Calculated properties

Crystal	Space group	System	Functional	Result
rhombohedral LiYSSe	R3m, #160	-	DFT (r2SCAN)	formation energy per atom -2.1 eV atom⁻¹
tetragonal HfPdCu	P4/nmm, #129	-	hybrid DFT (HSE06)	lowest Γ-point phonon frequency excluding acoustic modes (imaginary reported as negative) 75.37 cm-1
monoclinic Sc6Bi2SbS3	C2/m, #12	+0.8% uniaxial deformation along [010]	MACE-MPA-0 (machine-learned potential)	atomic volume 22 Å^3/atom
Zr2RuAl3	R-3m	-	DFT (r2SCAN)	300 K lattice-scattering resistivity in the basal plane 62.98 μΩ cm; ρ_c (phonon-limited, 300 K) 30.55 μΩ cm; electron-phonon mass enhancement parameter λ 0.571; mean free path l_e of conduction electrons at 300 K 3.571 nm
orthorhombic GaAlTe2Se	Cmc21, #36	-	DFT (LDA)	atomic volume 26 Å^3/atom
triclinic Ta4W4TiRu	P-1, #2	-	DFT (PBEsol)	compression modulus 252 GPa
trigonal ZrSnPt3Se10	P3m1, #156	-	r2SCAN+D3(BJ)	lowest Γ-point phonon frequency excluding acoustic modes (imaginary reported as negative) 16.39 cm-1
tetragonal copper zinc tin sulfide	I-4, #82	+3.6% biaxial strain parallel to (001)	HISS	calculated direct band gap 1.982 eV; strain energy per atom 12.99 meV per atom; direction-averaged in-plane stress σ_ip (positive for tension) 2.806 GPa